a shorted capacitor of tetragonal (P4mm) PbTiO3 (001) on SrO-ended SrRuO3(001) and under Au(001), 17 cation planes thick, ending in TiO2, cubic perovskite SrRuO3 and fcc Au strained to fit the film, abrupt single-domain model, polarized away from the top interface, planes counted from the interface that the polarization points away from | r2SCAN+rVV10 (remark: not checked against measurements; the top electrode is strained by up to 5.7%) | out-of-plane polar cation–anion displacement δz in cation plane 13: 0.23 Å | out-of-plane polar cation–anion displacement δz in cation plane 14: 0.28 Å | out-of-plane polar cation–anion displacement δz in cation plane 15: 0.22 Å | out-of-plane polar cation–anion displacement δz in cation plane 16: 0.27 Å | out-of-plane polar cation–anion displacement δz in cation plane 17: 0.17 Å
a shorted capacitor of tetragonal (P4mm) PbTiO3 (001) between Rh(001) electrodes, 16 cation planes thick, ending in TiO2 below and PbO above, fcc Rh strained to fit the film, abrupt single-domain model, polarized away from the top interface, planes counted from the interface that the polarization points away from | r2SCAN+rVV10 (remark: not checked against measurements) | out-of-plane polar cation–anion displacement δz in cation plane 13: 0.29 Å | out-of-plane polar cation–anion displacement δz in cation plane 14: 0.22 Å | out-of-plane polar cation–anion displacement δz in cation plane 15: 0.25 Å | out-of-plane polar cation–anion displacement δz in cation plane 16: 0.21 Å
a shorted capacitor of tetragonal (P4mm) PbZr0.5Ti0.5O3 (001) between Rh(001) electrodes, 17 cation planes thick, ending in (Zr,Ti)O2, ordered alloy, fcc Rh strained to fit the film, abrupt single-domain model, planes counted from the interface that the polarization points away from | r2SCAN+rVV10 (remark: not checked against measurements; the electrode is strained by up to 6.0%) | out-of-plane polar cation–anion displacement δz in cation plane 13: 0.33 Å | out-of-plane polar cation–anion displacement δz in cation plane 14: 0.43 Å | out-of-plane polar cation–anion displacement δz in cation plane 15: 0.33 Å | out-of-plane polar cation–anion displacement δz in cation plane 16: 0.35 Å | out-of-plane polar cation–anion displacement δz in cation plane 17: 0.34 Å